BaPd4In2 [I4/mcm] by DFT-r2SCAN → hyperbolic spectral bandwidth Δ(ħω) 0.00 eV, avg. Im ε_inter for λ from 800 to 2500 nm 27
La4Pd2Ga5 [P2/m] by DFT-r2SCAN → hyperbolic spectral bandwidth Δ(ħω) 0.00 eV, avg. Im ε_inter for λ from 800 to 2500 nm 45
Y3Pt2ZnIn3 [P-62m] by DFT-r2SCAN → hyperbolic spectral bandwidth Δ(ħω) 0.00 eV, avg. Im ε_inter for λ from 800 to 2500 nm 33
Sc4PdGa3 [P4/mmm] by DFT-r2SCAN → hyperbolic spectral bandwidth Δ(ħω) 0.00 eV, avg. Im ε_inter for λ from 800 to 2500 nm 36
TiNi9Ga2 [P4/mmm] by DFT-r2SCAN → hyperbolic spectral bandwidth Δ(ħω) 0.00 eV, avg. Im ε_inter for λ from 800 to 2500 nm 55
SrIrPdGe2 [P4/nmm] by DFT-r2SCAN → hyperbolic spectral bandwidth Δ(ħω) 0.00 eV, avg. Im ε_inter for λ from 800 to 2500 nm 42
Mg2Au3Zn4 [C2/m] by DFT-r2SCAN → hyperbolic spectral bandwidth Δ(ħω) 0.00 eV, avg. Im ε_inter for λ from 800 to 2500 nm 47
NiRh2Zn3 [P-3m1] by DFT-r2SCAN → hyperbolic spectral bandwidth Δ(ħω) 0.00 eV, avg. Im ε_inter for λ from 800 to 2500 nm 20
Y2Ru [I4/mmm] by r²SCAN+rVV10 → hyperbolic spectral bandwidth Δ(ħω) 0.00 eV, avg. Im ε_inter for λ from 800 to 2500 nm 27
Mg5Au4 [P6_3/mcm] by DFT-r2SCAN → hyperbolic spectral bandwidth Δ(ħω) 0.00 eV, avg. Im ε_inter for λ from 800 to 2500 nm 63
ZrPd4Pt3 [Immm] by DFT-r2SCAN → hyperbolic spectral bandwidth Δ(ħω) 0.00 eV, avg. Im ε_inter for λ from 800 to 2500 nm 50
SrPd3Be2 [P6/mmm] by DFT-r2SCAN → hyperbolic spectral bandwidth Δ(ħω) 0.00 eV, avg. Im ε_inter for λ from 800 to 2500 nm 19
Ag7Zn2Al3 [P2/m] by DFT-r2SCAN → hyperbolic spectral bandwidth Δ(ħω) 0.00 eV, avg. Im ε_inter for λ from 800 to 2500 nm 52
SrIrIn [Pnma] by DFT-r2SCAN → hyperbolic spectral bandwidth Δ(ħω) 0.00 eV, avg. Im ε_inter for λ from 800 to 2500 nm 29
Fe7Ge [I4/mmm] by DFT-r2SCAN → hyperbolic spectral bandwidth Δ(ħω) 0.00 eV, avg. Im ε_inter for λ from 800 to 2500 nm 41
Ti5TaSn2 [P-4m2] by DFT-r2SCAN → hyperbolic spectral bandwidth Δ(ħω) 0.00 eV, avg. Im ε_inter for λ from 800 to 2500 nm 39